Calculated properties

Q: What does MACE-MPA-0 (machine-learned potential) give for PtW₂ (space group I4/mcm)?
A: The mean atomic volume is 16.1 A^3/atom.